Simulation summary

Q: What does rev-vdW-DF2 give for solid Rh(C6H10)(C5H5) (C6H10 has SMILES C=C(C)C(=C)C) (molecular crystal, space group P21/c, Z = 4 in the primitive cell, hypothetical structure based on the Co analogue)?
A: The mean Rh-C bond length is 2.186 Å, the shortest intermolecular C-H contact is 2.73 Å, the shortest intermolecular H-H contact is 2.19 Å, the shortest intermolecular C-C contact is 3.60 Å and the shortest intermolecular Rh-C contact is 4.04 Å.